Simulation summary

Within DFT-PBE, Na2TaNbO6 (P4/mmm) is found to have an elastic tensor component C33 of 423.1 GPa, an elastic tensor component C44 of 76.82 GPa, a polycrystalline Poisson's ratio ν (Hill average) of 0.260, a polycrystalline longitudinal sound velocity of 7.775 km s⁻¹, a polycrystalline transverse sound velocity of 4.429 km s⁻¹ and a Debye temperature derived from elastic moduli of 630.1 K.